Calculated properties

We ran SevenNet-l3i5 (machine-learned potential) on Mg4Pt2GaGe (No. 187) (remark: without LO-TO splitting) and found that its highest zone-center phonon frequency is 292 cm-1.

When PbSe2 (No. 140) (+0.75% biaxial strain in the (001) plane) is calculated with DFT (PBEsol) (remark: without LO-TO splitting), the highest zone-center phonon frequency is 258 cm-1.

When SrAl2Bi2 (No. 194) is calculated with DFT (PBEsol) (remark: without LO-TO splitting), the highest zone-center phonon frequency is 382 cm-1.

When TaNi6Sn (No. 123) (-2% biaxial strain in the (110) plane) is calculated with DFT (PBEsol) (remark: without LO-TO splitting), the highest zone-center phonon frequency is 280 cm-1.